DFT results

Mg2Ir2Ga (P4/mbm) by PBEsol -> density of states within about 0.4 eV of the Fermi energy 0.231 states/eV per atom
Ti3SiC (001) surface (Pnma), 11.8 Å thin film by HISS -> density of states within about 0.2 eV of the Fermi energy 0.486 states/eV per atom